We ran r2SCAN on the O interstitial in Sn6Nb6Y (No. 191) and found that its O–host binding energy for a single guest atom is 2.21 eV, its relaxation volume Ω_rel of an interstitial oxygen atom is 8.5 Å^3 and its change in total magnetic moment of the cell on adding one O atom is 0.00 μ_B. When Sn2InIrAc (No. 129) is calculated with r2SCAN, the D_calc is 9.90 g/cm3, the ΔE vs. competing phases is 11 meV atom⁻¹, the cohesion energy is 4.53 eV per atom and the electronic DOS g(E_F) is 0.35 per eV per atom. We ran r2SCAN on AlGdSi (No. 109) and found that its maximum atomic magnetic moment μ_max is 7.16 μ_B, its magnetization is 0.00 T, its abs((N_↑ − N_↓)/(N_↑ + N_↓)) at E_F is 0.0 % and its lowest energy among non-FM spin configurations, referenced to FM is -31 meV per magnetic atom. We ran r2SCAN on pyrochlore yttrium pyrogermanate (No. 227) and found that its ionisation energy of a hydrogen-like donor is 21.44 meV, its effective Bohr radius of a hydrogenic donor is 20.0 Å and its ε_static (point-charge screening) is 16.7. We ran PBEsol on a 20-µm-thick diamond-cubic carbon drift layer doped at 6×10¹⁵ cm⁻³ and found that its formation enthalpy from the binaries is 0.0 meV atom⁻¹. When B19 AuTi martensite is calculated with r2SCAN+rVV10, the formation energy per atom is -0.48 eV per atom. We ran VASP (RPBE) on Pd/Ni/Rh(111) at 100 °C and found that its d-band center relative to the Fermi level is -1.94 eV, its energy change of the most favourable swap with the second atomic layer is 0.54 eV, its M–CO stretching frequency of atop CO is 388 cm-1 and its coverage of CO is 0.23 ML. When 30 nm thick Ge layer doped with 1×10²⁰ cm⁻³ Ga on a substrate with 1×10¹⁶ cm⁻³ As after annealing for 3 s at 750 °C is calculated with VASP (PBE), the active doping level at the surface is 9.99 10¹⁹ cm⁻³. We ran r2SCAN+rVV10 on MgGeTe2(10-10) surface (No. 164) and found that its γ_surf is 0.44 J/m^2. When GaAs (dopant: Be, doping density: 10^17.4/cm³, growth: 800 °C at anion share 0.5) is calculated with VASP (PBEsol with hybrid band edges) (remark: in holes, at the solubility limit), the base-10 logarithm of the doping limit per cm³ is 19.95. We ran r2SCAN on the (321) surface of Mo5SiSb2 (I4/mcm) and found that its electron work function is 4.58 eV. We ran our DFT code (PBE) with saddles on Cu(0.15% Zr) with Σ5(310) grain boundaries and 100 nm grain size and found that its GB self-diffusion activation energy (solute-covered boundary) is 1.35 eV, its solute content of the grain interiors is 0.035 at%, its ΔE (segregation) is -1.63 eV and its log10 lifetime (h) is 6.37.